DFT results

Task: estimate the GLLB-SC result for cubic double perovskite Sr2ZnWO6 (2 GPa).
Answer: theoretical smallest direct gap 5.124 eV

Q: What does HSE06@PBE give for defect chalcopyrite ZnGa2S4?
A: The theoretical smallest direct gap is 3.469 eV.

Task: estimate the HSE result for Ba2Al4AsP3 (#4) (-1.5% uniaxial deformation along [100]).
Answer: theoretical smallest direct gap 1.651 eV

Task: estimate the MS2 result for SiSn (#156).
Answer: theoretical smallest direct gap 0.552 eV

Q: What does PBE0 give for InGaAlAs3 (#156)?
A: The theoretical smallest direct gap is 1.312 eV.

Task: estimate the PBEsol+U result for BaPbTi2O6 (#38) (in the unit cell of BaPbZr2O6).
Answer: theoretical smallest direct gap 3.124 eV

Task: estimate the HSE06@PBE result for SiC (#38) (+2% (001) biaxial strain).
Answer: theoretical smallest direct gap 1.062 eV
Experimentally, unstrained SiC (cubic, F-43m) has a smallest direct gap of 6.0 eV (300 K).

Q: What does HSE give for an isolated sheet of GeSe2 (in-plane ε_xx = ε_yy = +1.6%)?
A: The theoretical smallest direct gap is 1.132 eV.

Q: What does DFT-LDA give for K2BiAsSnS6 (#143)?
A: The theoretical smallest direct gap is 1.657 eV.

Task: estimate the HSE result for Mg2TiGeO6 (#146) (+1% uniaxial deformation along [0001]).
Answer: theoretical smallest direct gap 5.129 eV

Task: estimate the mBJ result for NaInTe2 (#140).
Answer: theoretical smallest direct gap 1.416 eV

Task: estimate the r²SCAN result for In2GaPAs2 (P3m1) (+2% uniaxial strain along [0001]).
Answer: theoretical smallest direct gap 0.184 eV